DFT results

DD-RSH-CAM run on rutile MgF2 (P42/mnm, No. 136), Ru_Mg (remark: this charge state isn't settled) finished: distance between Ru and its nearest neighbor F in the 0 charge state = 2.06 Å, magnitude of the Ru displacement from its lattice site for defect charge 0 = 0.01 Å, distance between Ru and its nearest neighbor F in the -1 charge state = 2.24 Å, magnitude of the Ru displacement from its lattice site for defect charge -1 = 0.00 Å, distance between Ru and its nearest neighbor F in the -3 charge state = 2.26 Å, magnitude of the Ru displacement from its lattice site for defect charge -3 = 1.54 Å